Calculated properties

Crystal, Functional, Remark, Result
a single Ag adatom on bare MgO(100), r2SCAN+rVV10, -, closest O separation at the diffusion saddle point (lowest-barrier hop) 2.77 Å; vertical distance above the clean surface's outermost atom at the saddle of the minimum-barrier hop 2.36 Å; atoms-in-molecules (AIM) charge at the saddle point of the minimum-barrier hop -0.11 e; absolute Hirshfeld spin moment of the adatom at the saddle point of the easiest hop 0.73 Bohr magnetons
individual Co adatom on Co(0001) with a 25% monolayer coverage of O, RPBE, the added element's arrangement is assumed, "shortest interatomic distance to O at the equilibrium adsorption site (lowest in energy) 1.86 Å; zad − z_top(clean) at the lowest-energy site 0.58 Å; Bader charge at the most stable site 0.69 e; abs(ms) of the adatom from Hirshfeld partitioning, lowest-energy adsorption site 1.98 Bohr magnetons"